First-principles data

According to DD-r2SCAN, a substitutional Be impurity in cubic diamond (C) (spin state with total moment 1 μB for defect charge -1 and 0 μB for defect charge -2) (remark: such values missed their lab check) has a Franck–Condon relaxation energy in charge state -1 after a vertical transition from charge state -2 of 0.33 eV, a dimensionless Huang–Rhys coupling constant S for the defect relaxing in charge state -1 from its charge -2 geometry of 3.1, an effective mode energy in charge state -1, one-dimensional -1/-2 configuration coordinate of 107 meV, a Franck–Condon relaxation energy in charge state -2 after a vertical transition from charge state -1 of 0.39 eV, a dimensionless Huang–Rhys coupling constant S for the defect relaxing in charge state -2 from its charge -1 geometry of 2.9 and an effective mode energy in charge state -2, one-dimensional -1/-2 configuration coordinate of 132 meV.

At the DFT-HSE06 level, the O self-interstitial in monoclinic HfO2 (spin state with total moment 1 μB for defect charge -1 and 0 μB for defect charge -2) (remark: one charge is never the lowest (negative U); such values missed their lab check) shows a Franck–Condon relaxation energy in charge state -1 after a vertical transition from charge state -2 of 1.55 eV, a dimensionless Huang–Rhys coupling constant S for the defect relaxing in charge state -1 from its charge -2 geometry of 54, an effective mode energy in charge state -1, one-dimensional -1/-2 configuration coordinate of 25 meV, a Franck–Condon relaxation energy in charge state -2 after a vertical transition from charge state -1 of 1.92 eV, a dimensionless Huang–Rhys coupling constant S for the defect relaxing in charge state -2 from its charge -1 geometry of 63 and an effective mode energy in charge state -2, one-dimensional -1/-2 configuration coordinate of 27 meV.

According to DFT-HSE06, an Al vacancy in 2H-AlN (spin state with total moment 2 μB for defect charge +1 and 3 μB for defect charge 0) (remark: may be a broken-symmetry spin state; such values missed their lab check) has a Franck–Condon relaxation energy in charge state +1 after a vertical transition from charge state 0 of 0.45 eV, a dimensionless Huang–Rhys coupling constant S for the defect relaxing in charge state +1 from its charge 0 geometry of 6.7, an effective mode energy in charge state +1, one-dimensional +1/0 configuration coordinate of 51 meV, a Franck–Condon relaxation energy in charge state 0 after a vertical transition from charge state +1 of 0.45 eV, a dimensionless Huang–Rhys coupling constant S for the defect relaxing in charge state 0 from its charge +1 geometry of 6.6 and an effective mode energy in charge state 0, one-dimensional +1/0 configuration coordinate of 51 meV.

According to DD-r2SCAN, the H–vacancy complex (H_i–V_N) in alpha-GaN (spin state with total moment 0 μB for defect charge +2 and 1 μB for defect charge +1) (remark: one charge is never the lowest (negative U); from an extrapolated curve; such values missed their lab check) has a Franck–Condon relaxation energy in charge state +1 after a vertical transition from charge state +2 of 1.11 eV.

According to DD-r2SCAN, Pt in an interstitial position in low quartz (O2Si) (μ_tot(q = -1) = 1 μB, μ_tot(q = -2) = 0 μB, q = -1 in a metastable atomic configuration) (remark: one charge is never the lowest (negative U); such values missed their lab check) has a Franck–Condon relaxation energy in charge state -1 after a vertical transition from charge state -2 of 1.01 eV, a dimensionless Huang–Rhys coupling constant S for the defect relaxing in charge state -1 from its charge -2 geometry of 40, an effective mode energy in charge state -1, one-dimensional -1/-2 configuration coordinate of 18 meV, a Franck–Condon relaxation energy in charge state -2 after a vertical transition from charge state -1 of 1.09 eV, a dimensionless Huang–Rhys coupling constant S for the defect relaxing in charge state -2 from its charge -1 geometry of 44 and an effective mode energy in charge state -2, one-dimensional -1/-2 configuration coordinate of 18 meV.

According to DD-r2SCAN, the vacancy–Cl complex (V_C–Cl_C) in 4H-CSi (both on k sites of C, spin moment 0 μB in charge state +3 and 1 μB in charge state +2, metastable in charge state +3) (remark: such values missed their lab check) has a Franck–Condon relaxation energy in charge state +3 after a vertical transition from charge state +2 of 0.59 eV, a dimensionless Huang–Rhys coupling constant S for the defect relaxing in charge state +3 from its charge +2 geometry of 15, an effective mode energy in charge state +3, one-dimensional +3/+2 configuration coordinate of 35 meV, a Franck–Condon relaxation energy in charge state +2 after a vertical transition from charge state +3 of 0.64 eV, a dimensionless Huang–Rhys coupling constant S for the defect relaxing in charge state +2 from its charge +3 geometry of 15 and an effective mode energy in charge state +2, one-dimensional +3/+2 configuration coordinate of 39 meV.

According to DFT-r2SCAN, Au replacing Si in beta-N4Si3 (spin state with total moment 1 μB for defect charge 0 and 0 μB for defect charge -1) (remark: the spin is unsure; such values missed their lab check) has a Franck–Condon relaxation energy in charge state 0 after a vertical transition from charge state -1 of 0.51 eV, a dimensionless Huang–Rhys coupling constant S for the defect relaxing in charge state 0 from its charge -1 geometry of 13, an effective mode energy in charge state 0, one-dimensional 0/-1 configuration coordinate of 28 meV, a Franck–Condon relaxation energy in charge state -1 after a vertical transition from charge state 0 of 0.58 eV, a dimensionless Huang–Rhys coupling constant S for the defect relaxing in charge state -1 from its charge 0 geometry of 14 and an effective mode energy in charge state -1, one-dimensional 0/-1 configuration coordinate of 30 meV.

According to DD-r2SCAN, Te replacing O in monoclinic Ga2O3 (4-coordinate O site, mean O–Ga bond length 2.01 Å, spin-only moments 0 μB (charge +6) and 1 μB (charge +5), charge +5 in a higher-lying local minimum) (remark: it has rearranged away from the named sites; the same atoms are lower as another defect; one charge is never the lowest (negative U); an unsure charge correction; from an extrapolated curve; such values missed their lab check) has a Franck–Condon relaxation energy in charge state +5 after a vertical transition from charge state +6 of 1.90 eV.

At the HISS level, a vacancy of O in hexagonal La2O3 (P-3m1) (on the O site with 6 La neighbours at a mean 2.73 Å, net spin 0 μB at charge +2 and 1 μB at charge +1, in a metastable form at charge +2) (remark: such values missed their lab check) shows a Franck–Condon relaxation energy in charge state +2 after a vertical transition from charge state +1 of 0.90 eV, a dimensionless Huang–Rhys coupling constant S for the defect relaxing in charge state +2 from its charge +1 geometry of 39, an effective mode energy in charge state +2, one-dimensional +2/+1 configuration coordinate of 18 meV, a Franck–Condon relaxation energy in charge state +1 after a vertical transition from charge state +2 of 1.07 eV, a dimensionless Huang–Rhys coupling constant S for the defect relaxing in charge state +1 from its charge +2 geometry of 40 and an effective mode energy in charge state +1, one-dimensional +2/+1 configuration coordinate of 21 meV.

At the DFT-HSE06 level, Os on Zr's site in monoclinic ZrO2 (P21/c) (net spin 1 μB at charge -3 and 0 μB at charge -4, in a metastable form at charge -3) (remark: one charge is never the lowest (negative U); such values missed their lab check) shows a Franck–Condon relaxation energy in charge state -3 after a vertical transition from charge state -4 of 0.90 eV, a dimensionless Huang–Rhys coupling constant S for the defect relaxing in charge state -3 from its charge -4 geometry of 21, an effective mode energy in charge state -3, one-dimensional -3/-4 configuration coordinate of 36 meV, a Franck–Condon relaxation energy in charge state -4 after a vertical transition from charge state -3 of 0.89 eV, a dimensionless Huang–Rhys coupling constant S for the defect relaxing in charge state -4 from its charge -3 geometry of 19 and an effective mode energy in charge state -4, one-dimensional -3/-4 configuration coordinate of 38 meV.

At the DD-r2SCAN level, Ir in an interstitial position in zincblende AsGa (No. 216) (spin state with total moment 1 μB for defect charge 0 and 0 μB for defect charge -1) (remark: such values missed their lab check) shows a Franck–Condon relaxation energy in charge state 0 after a vertical transition from charge state -1 of 0.19 eV, a dimensionless Huang–Rhys coupling constant S for the defect relaxing in charge state 0 from its charge -1 geometry of 19, an effective mode energy in charge state 0, one-dimensional 0/-1 configuration coordinate of 9 meV, a Franck–Condon relaxation energy in charge state -1 after a vertical transition from charge state 0 of 0.29 eV, a dimensionless Huang–Rhys coupling constant S for the defect relaxing in charge state -1 from its charge 0 geometry of 25 and an effective mode energy in charge state -1, one-dimensional 0/-1 configuration coordinate of 11 meV.

According to HISS, the vacancy–Sn complex (V_O–Sn_In) in GaInO4Zn (No. 10) (ordered cations, In site: 6 O, ⟨d⟩ = 2.19 Å, O site: 1 Ga + 3 In, ⟨d⟩ = 2.15 Å, M = 0 μB (q = +3) and 1 μB (q = +2), metastable state for q = +2) (remark: one charge is never the lowest (negative U); the pair isn't bound at some charges; such values missed their lab check) has a Franck–Condon relaxation energy in charge state +3 after a vertical transition from charge state +2 of 1.36 eV.

According to DFT-r2SCAN, the F–vacancy complex (F_i–V_Ge) in zincblende Si0.5Ge0.5 (No. 216) (ordered compound, not a random alloy, M_tot(q = -1) = 2 μB, M_tot(q = -2) = 1 μB) (remark: the spin is unsure; one charge would lose its carrier to a band; from an extrapolated curve; such values missed their lab check) has a Franck–Condon relaxation energy in charge state -2 after a vertical transition from charge state -1 of 0.12 eV and a dimensionless Huang–Rhys coupling constant S for the defect relaxing in charge state -2 from its charge -1 geometry of 9.2.

At the DFT-HSE06 level, the O self-interstitial in cubic In2O3 (μ_tot(q = +2) = 0 μB, μ_tot(q = +1) = 1 μB, q = +2 in a metastable atomic configuration) (remark: from an extrapolated curve; such values missed their lab check) shows a Franck–Condon relaxation energy in charge state +2 after a vertical transition from charge state +1 of 1.98 eV and a Franck–Condon relaxation energy in charge state +1 after a vertical transition from charge state +2 of 4.09 eV.

According to DFT-HSE06, a vacancy of Zr in HfZrO4 (Pc) (net spin 0 μB at charge 0 and 1 μB at charge -1) (remark: the same atoms are lower as another defect; a lower electronic state was found; such values missed their lab check) has a Franck–Condon relaxation energy in charge state 0 after a vertical transition from charge state -1 of 2.39 eV.

At the DD-r2SCAN level, the O–C complex (O_i–C_i) in Si-I (spin state with total moment 1 μB for defect charge +1 and 0 μB for defect charge 0) (remark: such values missed their lab check) shows a Franck–Condon relaxation energy in charge state +1 after a vertical transition from charge state 0 of 0.10 eV, a dimensionless Huang–Rhys coupling constant S for the defect relaxing in charge state +1 from its charge 0 geometry of 2.6, an effective mode energy in charge state +1, one-dimensional +1/0 configuration coordinate of 37 meV, a Franck–Condon relaxation energy in charge state 0 after a vertical transition from charge state +1 of 0.10 eV, a dimensionless Huang–Rhys coupling constant S for the defect relaxing in charge state 0 from its charge +1 geometry of 2.6 and an effective mode energy in charge state 0, one-dimensional +1/0 configuration coordinate of 38 meV.